Simulation summary

- CaEu2Al6Ge6 in P-31m, -3% biaxial strain in the (0001) plane: PBEsol a-axis lattice constant 7.051 angstrom, lattice parameter c 7.130 angstrom, density ρ 5.094 g/cm3, average nearest-neighbor distance 2.586 angstrom, min. Al–1NN distance 2.486 angstrom, distance from aluminum to the furthest atom in its first coordination sphere 2.623 angstrom
- Br3 I1 in P-1, at 1 gigapascals: HSE06+D3 a-axis lattice constant 5.605 angstrom, cell length b 6.077 angstrom, lattice parameter c 8.620 angstrom, density ρ 4.495 g/cm3, average nearest-neighbor distance 2.600 angstrom, min. I–1NN distance 2.511 angstrom
- C9H10N2 in P21: HSE06+D3 calculated smallest direct gap 5.220 eV, hole conductivity effective mass (directional harmonic mean) 3.073 m0
- In2Te3 (indium(III) telluride) in I41md: HSE06 calculated bandgap energy 1.93 eV [expt.: In2Te3 (F-43m): band gap 1.2 eV]
- Fe6 Ge4 Si2 Ti1 in P6/mmm, ε_[1-100] = +1.5%, uniaxial: HSE06 spin polarization near E_F 5.31 %
- ordered GaTe0.625Se0.375 in Pm, Pm configuration, 47% heteroatomic pairs: B3PW91 (remark: doubtful: the result may owe much to the strain of another method's geometry) calculated smallest direct gap 1.513 eV
- Mg1 Sc1 Zr1 in I4mm: r²SCAN volume per atom 23.4 Å3/atom
- Lu2S3 (lutetium sulfide) in Pnma, at the lattice parameters of Sb2S3: HSE06+D3(BJ) calculated smallest direct gap 2.578 eV, median of the energy distribution of optical transitions 6.035 eV
- K2 O7 Pb1 Ta2 in I4/mmm: PBEsol hole conductivity effective mass (directional harmonic mean) 1.166 m0, isotropic shear modulus μ (Hill approximation) 57.99 GPa, E_Hill 147.6 GPa, elastic stiffness constant C11 295.6 GPa, elastic stiffness constant C12 57.14 GPa
- LuTeF in P-1, on the lattice of InTeF: rev-vdW-DF2 average nearest-neighbor distance 2.410 angstrom, mean radius of the first coordination shell around the lutetium site 2.142 angstrom
- Mo1 Se6 Ti1 W1 in P3m1: rVV10 compression modulus 47 GPa
- Ru2 Ta1 Ti1 in Pmma, +1.5% (010) biaxial strain: r²SCAN distance from tantalum to the furthest atom in its first coordination sphere 3.261 angstrom, strain perpendicular to the (010) plane -1.168 %